compound & symmetry & case & method & remark & result \\
\hline
orthorhombic ordered In$_{0.25}$Al$_{0.75}$P & Amm2 & (100) biaxial strain, ε = +1% & WC & - & elastic strain energy 2.167 meV atom⁻¹; avg. in-plane stress (+ = tension) 1.561 GPa \\
monoclinic CHfSiTi & Pm & (100) biaxial strain, ε = +3% & PET-OMAD-S (machine-learned potential) & - & elastic strain energy 23.72 meV atom⁻¹; avg. in-plane stress (+ = tension) 8.454 GPa \\
D019 Ti3Sn & P63/mmc & +1% biaxial strain in the (0001) plane & DFT-PBEsol & - & elastic strain energy 2.215 meV atom⁻¹; avg. in-plane stress (+ = tension) 2.321 GPa \\
triclinic Ga$_{2}$MgSSe$_{3}$ & P1 & under uniaxial strain of +1% in the [001] direction & DFT-r2SCAN & - & elastic strain energy 0.403 meV atom⁻¹; uniaxial tensile stress (negative in compression) 0.582 GPa \\
rhombohedral ordered Sn$_{0.5}$Si$_{3.5}$Ge$_{3}$C & R3m & +1.6% biaxial strain parallel to (0001), zero out-of-plane strain & DFT-PBEsol & - & elastic strain energy 6.134 meV atom⁻¹; avg. in-plane stress (+ = tension) 3.195 GPa \\
orthorhombic GaPtV & Cmcm & under uniaxial strain of -1.5% in the [010] direction & MACE-MPA-0 (machine-learned potential) & - & elastic strain energy 1.573 meV atom⁻¹; uniaxial tensile stress (negative in compression) -2.450 GPa \\
33R-CSi & R3m & (10-10) biaxial strain, ε = -2.4% & PET-OMAD-S (machine-learned potential) & - & elastic strain energy 20.28 meV atom⁻¹; avg. in-plane stress (+ = tension) -13.54 GPa \\
MgHg3S2Se2 & R3m & +1% biaxial strain in the (0001) plane & DFT-PBEsol & - & elastic strain energy 1.429 meV atom⁻¹; avg. in-plane stress (+ = tension) 0.891 GPa \\
monoclinic ordered Zr$_{0.25}$Ti$_{0.75}$Si$_{0.75}$Ge$_{0.25}$ & Pm & under +5.4% shear between [100] and [010] & PET-MAD-S 1.6 (machine-learned potential) & - & elastic strain energy 10.37 meV atom⁻¹; shear stress component 3.981 GPa \\
tetragonal Ba$_{2}$FeO$_{6}$Ta & P4/mmm & (001) biaxial strain, ε = +1.6% & PET-OMat-S (machine-learned potential) & not the ground state & elastic strain energy 6.375 meV atom⁻¹; avg. in-plane stress (+ = tension) 4.481 GPa \\
Zn6Hg2S6TeSe & Imm2 & -0.8% biaxial strain in the (001) plane & PET-OMat-S (machine-learned potential) & - & elastic strain energy 0.651 meV atom⁻¹; avg. in-plane stress (+ = tension) -0.560 GPa \\
triclinic AlAs$_{4}$BGa$_{6}$N$_{4}$ & P1 & (001) biaxial strain, ε = +3% & vdW-DF2 & doubtful: this method may have relaxed the cell to another structure than the given one & elastic strain energy 13.00 meV atom⁻¹; avg. in-plane stress (+ = tension) 2.172 GPa \\
cubic H$_{6}$Li$_{2}$Pt & Fm-3m & under uniaxial strain of +2% in the [110] direction & MACE-MPA-0+D3(BJ) (machine-learned potential) & - & elastic strain energy 0.611 meV atom⁻¹; uniaxial tensile stress (negative in compression) 1.187 GPa \\
tetragonal BCo & I4$_{1}$/amd & (001) biaxial strain, ε = -1% & DFT-r2SCAN & - & elastic strain energy 2.417 meV atom⁻¹; avg. in-plane stress (+ = tension) -5.196 GPa \\
orthorhombic Ba$_{2}$In$_{2}$O$_{5}$ & - & under uniaxial strain of +2% in the [010] direction & DFT-PBEsol & - & elastic strain energy 1.852 meV atom⁻¹; uniaxial tensile stress (negative in compression) 1.905 GPa \\
Pb4SnS3Se2 & I4/mmm & +1.2% biaxial strain in the (110) plane & DFT-r2SCAN & - & elastic strain energy 3.243 meV atom⁻¹; avg. in-plane stress (+ = tension) 1.582 GPa \\
monoclinic AgCd$_{2}$GaSe$_{4}$ & Cm & +2% biaxial strain parallel to (010), zero out-of-plane strain & BLYP & - & elastic strain energy 6.088 meV atom⁻¹; avg. in-plane stress (+ = tension) 1.555 GPa \\
rhombohedral ordered In$_{0.4}$Ga$_{0.6}$N & R3m & under uniaxial strain of +1% in the [11-20] direction & DFT-PBEsol & - & elastic strain energy 0.831 meV atom⁻¹; uniaxial tensile stress (negative in compression) 1.977 GPa \\
hexagonal GdH$_{3}$ & P6$_{3}$/mmc & +2% biaxial strain parallel to (0001), zero out-of-plane strain & PET-OMat-S (machine-learned potential) & - & elastic strain energy 5.759 meV atom⁻¹; avg. in-plane stress (+ = tension) 4.336 GPa \\
trigonal Al$_{2}$Mo$_{4}$Nb$_{3}$ & P-3m1 & under uniaxial strain of -1.5% in the [1-100] direction & DFT-HSE06 & - & elastic strain energy 1.663 meV atom⁻¹; uniaxial tensile stress (negative in compression) -2.564 GPa \\
orthorhombic ordered Ti$_{4}$Sn$_{0.5}$Ge$_{0.5}$N$_{2}$O & Imm2 & (001) biaxial strain, ε = -2.4% & PET-MAD-S 1.6 (machine-learned potential) & - & elastic strain energy 13.26 meV atom⁻¹; avg. in-plane stress (+ = tension) -7.986 GPa \\
orthorhombic ordered Ba$_{0.5}$Sr$_{0.5}$ZrO$_{3}$ & Imm2 & under uniaxial strain of -1% in the [100] direction & rSCAN & - & elastic strain energy 1.155 meV atom⁻¹; uniaxial tensile stress (negative in compression) -2.372 GPa \\
orthorhombic AuGeSm & Cmc2$_{1}$ & -3% biaxial strain parallel to (0001), zero out-of-plane strain & SevenNet-0 (machine-learned potential) & - & elastic strain energy 30.64 meV atom⁻¹; avg. in-plane stress (+ = tension) -8.010 GPa \\
tetragonal Au$_{4}$W & I4/m & [100] axis strained by +2%, remaining dimensions unchanged & EAM (force field) & - & elastic strain energy 3.878 meV atom⁻¹; uniaxial tensile stress (negative in compression) 3.488 GPa \\
kesterite-type Cu$_{2}$S$_{4}$SnZn & - & [110] axis strained by -3.6%, remaining dimensions unchanged & vdW-DF2 & - & elastic strain energy 8.741 meV atom⁻¹; uniaxial tensile stress (negative in compression) -3.501 GPa \\
rutile O$_{2}$V & - & under uniaxial strain of +1.5% in the [110] direction & MACE-MPA-0 (machine-learned potential) & - & elastic strain energy 1.934 meV atom⁻¹; uniaxial tensile stress (negative in compression) 3.819 GPa \\
MnS2 & P63mc & -1.2% biaxial strain in the (0001) plane & optPBE-vdW & doubtful & elastic strain energy 1.874 meV atom⁻¹ \\
cubic F$_{6}$NbZn & Fm-3m & (001) biaxial strain, ε = -0.5% & PET-MAD-S 1.6 (machine-learned potential) & - & elastic strain energy 0.501 meV atom⁻¹; avg. in-plane stress (+ = tension) -1.071 GPa \\
trigonal Pb$_{3}$SSe$_{2}$ & P-3m1 & (0001) biaxial strain, ε = -0.75% & DFT-r2SCAN & - & elastic strain energy 0.833 meV atom⁻¹; avg. in-plane stress (+ = tension) -0.593 GPa \\
cubic ordered Sc$_{0.75}$In$_{0.25}$N & Pm-3m & (001) biaxial strain, ε = +2% & LAK & - & elastic strain energy 10.42 meV atom⁻¹; avg. in-plane stress (+ = tension) 6.854 GPa \\
α2-AlTi$_{3}$ & - & (10-10) biaxial strain, ε = +1.2% & DFT-PBEsol & - & elastic strain energy 3.144 meV atom⁻¹; avg. in-plane stress (+ = tension) 2.625 GPa \\
trigonal Ag$_{2}$SeSrTe & P3m1 & (10-10) biaxial strain, ε = +3% & PET-OMAD-S (machine-learned potential) & - & elastic strain energy 10.01 meV atom⁻¹; avg. in-plane stress (+ = tension) 2.029 GPa \\